| Formula | Case | Theory | Remark | Result |
|---|---|---|---|---|
| gas-phase oxidative-addition pathway from Rh(CH2CHCH2)(CO) + CH3CH2I to Rh(CH2CHCH2)(C2H5)I(CO) | - | ωB97M-V//ωB97X-D3(BJ) | - | Eckart tunneling coefficient of the highest-lying transition state at 100 °C 1; Eckart tunneling coefficient of the highest-lying transition state at 200 °C 1; Eckart tunneling coefficient of the highest-lying transition state at 300 °C 1; Eckart tunneling coefficient of the highest-lying transition state at 400 °C 1 |
| octafluorocyclobutane adsorbed on amorphous InGaZnO4 with 6.9 OH per nm² | 0.86 intact molecules per nm² | HSE06-D3//r²SCAN+rVV10 | not checked against measurements; one small patch, and a learned potential made the glass; the surface is metastable, as it has a lower form | E_ads (negative for stable adsorption) -0.44 eV |
| C GB diffusion in bcc Mo (along the Σ3(112)[1-10] STGB) | - | r2SCAN meta-GGA | this method missed its lab check | barrier to interstitial diffusion of C along [1-10] 2.00 eV; barrier to interstitial diffusion of C along [11-1] 2.21 eV |
| vacancy on the Si sublattice at the Hf-terminated (110) surface of CuAl2-type Hf2Si | most stable of the surface-atom displacements tried in the original surface cell | DFT (PBEsol) | not checked against measurements; this form of the face wouldn't be stable in equilibrium | effective energy of formation at 300 °C with respect to the bulk stoichiometric crystal 1.35 eV |